DFT results

1. ScHf6TaGe16 in C2: PBEsol shear modulus 75 GPa, Young's modulus 188 GPa
2. BSe in R-3m: r2SCAN+D4 shear modulus 38 GPa, Young's modulus 91 GPa
3. Ba2SrH4(CN2) in P4/mbm: r2SCAN shear modulus 22 GPa, Young's modulus 57 GPa
4. Ag22Cu8TiTa8MoTe40 in P-4: r2SCAN shear modulus 12 GPa, Young's modulus 31 GPa